| compound | space group | theory | result |
|---|---|---|---|
| InB3P3As | P3m1 | r²SCAN | mass density 4.181 g cm⁻³; average nearest-neighbour interatomic distance 2.038 Å; a-axis lattice constant 3.197 Å; length of lattice vector c 14.14 Å; ⟨d⟩ from the B site to its 4 NNs 1.981 Å |
| AlGa$_{2}$Y$_{4}$ | R$\bar{3}$m | r²SCAN | mass density 4.865 g cm⁻³; average nearest-neighbour interatomic distance 3.010 Å; a-axis lattice constant 5.008 Å; length of lattice vector c 24.61 Å; average first-shell bond length around the Y site 3.222 Å |
| Hg$_{3}$Be$_{3}$S$_{4}$Se$_{2}$ | P3m1 | r²SCAN | mass density 6.136 g cm⁻³; average nearest-neighbour interatomic distance 2.270 Å; a-axis lattice constant 3.787 Å; length of lattice vector c 19.93 Å; ⟨d⟩ from the Be site to its 4 NNs 2.236 Å |
| Cs$_{2}$Sb$_{2}$STe$_{2}$Se | P1 | HSE | mass density 4.066 g cm⁻³; average nearest-neighbour interatomic distance 2.848 Å; a-axis lattice constant 7.176 Å; b 7.384 Å; length of lattice vector c 7.448 Å; average distance from Cs to its 5 nearest neighbors 3.768 Å |